Ti10ZrHf (P-6m2) by r²SCAN → net spin moment 0.00 Bohr magnetons per atom
Ti2Rh6B (Fm-3m) by r²SCAN → net spin moment 0.00 Bohr magnetons per atom
Co3Li2O6 (Cc) by r²SCAN+U+rVV10 → net spin moment 0.00 Bohr magnetons per atom
Au4Pd2Sr (I4/mmm) by r²SCAN → net spin moment 0.00 Bohr magnetons per atom
Ta4ZrN (I4/mmm) by r²SCAN → net spin moment 0.00 Bohr magnetons per atom
Hf3CaN4 (Cmmm) by r²SCAN → net spin moment 0.00 Bohr magnetons per atom
Mn5C2 (C2/c) by r²SCAN+rVV10 → net spin moment 0.18 Bohr magnetons per atom
ZrY2N3 (Immm) by r²SCAN → net spin moment 0.00 Bohr magnetons per atom
rubidium tetrafluoroaluminate (RbAlF4) (P4/mbm) by r²SCAN+rVV10 → net spin moment 0.00 Bohr magnetons per atom
RhSc2Y (Pnma) by r²SCAN → net spin moment 0.14 Bohr magnetons per atom
MgCsP (P4/nmm) by r²SCAN+rVV10 → net spin moment 0.00 Bohr magnetons per atom
CrBa3S5 (P63/mcm) by r²SCAN → net spin moment 0.00 Bohr magnetons per atom